crystal & system & functional & remark & Se 3d5/2 core-level binding energy (CLBE, from the surface's pre-adsorption vacuum level, aligned to one measured peak) [eV] \\
\hline
clean (-111)-oriented monoclinic ZrO$_{2}$ surface & Se atom (in HSe; bonded to H, and to 2 Zr of the surface) of reacted H2Se (split into HSe (on Zr) and H (on O)), coverage 0.75 × 10¹⁴ cm⁻² & HSE06 ΔSCF on r2SCAN+rVV10 geometries & its lab check passed, but had no case like this; its calibration, in a metal, may not carry over; other products may be lower & 59.30 \\
hydroxylated monoclinic HfO2(-111), with 2.3 terminal OH and 2.3 bridging OH per nm² & Se atom (bonded to 2 H, and to Hf of the surface) of intact adsorbed H2Se, coverage 0.76 per nm² & PBEsol ΔSCF on r2SCAN+rVV10 geometries & its lab check passed, but had no case like this; its calibration, in a metal, may not carry over; at best metastable, as a reacted form is lower & 61.22 \\